Simulation summary

PBEsol gives a Rb$_\text{Ba}$ center in Ba$_{2}$Nb$_{5}$O$_{9}$ in P4/mmm (1 in 4) a near-Fermi-level density of states (DOS, window half-width ≈ 0.4 eV) of 0.217 states/eV per atom. r2SCAN predicts that a neutral Zn vacancy (site 3 of 3) in Cd3HgZn3S7 in R3m (42-atom cell, from the pure elements) has an E$_{f}$ of 4.5 eV. r2SCAN gives an Al$_\text{In}$ center (site 2 of 3) in AgBa$_{2}$In$_{4}$Zn$_{3}$ in C222 (1 in 12) a near-Fermi-level density of states (DOS, window half-width ≈ 0.4 eV) of 0.501 states/eV per atom. HISS gives an Au$_\text{Cu}$ center in CuP$_{2}$Zr in P4/nmm (1 in 8) a near-Fermi-level density of states (DOS, window half-width ≈ 0.4 eV) of 0.220 states/eV per atom.